Simulation summary

We ran AM05 on HfWSi (No. 46) and found that its density of states within about 0.2 eV of the Fermi level is 0.517 states/eV per atom.
We ran HSE06+D3(BJ) on TaWMo2S8 (No. 156) (on the lattice of TaWV2S8) and found that its computed band gap is 0.0 eV.
We ran PBEsol+DMFT on CaRuPb2O6 (No. 148) and found that its largest lasting moment of a d shell in the paramagnet is 1.268 μB and its largest instantaneous moment of a d shell is 2.039 μB.
We ran r2SCAN-L on RbAu2PS4 (No. 23) and found that its volume is 26 Å³/atom.